According to DFT (PBEsol), a neutral Ge vacancy in W2GeSi3 (space group P21/m) (24-atom cell, from the pure elements) has a defect formation energy of 2.16 eV.
At the HSE06 hybrid DFT level, a N-for-O substitution (N_O) (site 1 of 3) in lanthanum disilicate (La₂Si₂O₇) (space group C2/m, monoclinic) (1 in every 21 substituted) shows a computed highest occupied to lowest unoccupied eigenvalue gap of 2.851 eV, a cell spin magnetic moment of 1 μB and a maximum local spin moment of 0.604 μB.